{"compound": "rhombohedral Fe2Be3B", "space_group": "R-3m, rhombohedral", "method": "r2SCAN", "magnetic moment per atom [Bohr magnetons per atom]": 0.76}
{"compound": "Y3SbTe2", "space_group": "C2/m", "method": "r2SCAN+rVV10", "magnetic moment per atom [Bohr magnetons per atom]": 0.00}
{"compound": "monoclinic AgSn2As3", "space_group": "Cc, monoclinic", "method": "r2SCAN+rVV10", "formation energy from the elements [eV per atom]": -0.03}
{"compound": "tetragonal Sr2MgPt7P3", "space_group": "I-4m2, tetragonal", "method": "r2SCAN", "elongation of the Wulff shape": 1, "flatness of the equilibrium crystal habit": 1.1, "average surface energy of the equilibrium crystal shape [J/m^2]": 1.08, "ΔE_f (5 nm particle) [eV per atom]": -0.827, "equilibrium crystal shape (ECS) sphericity Ψ": 0.91}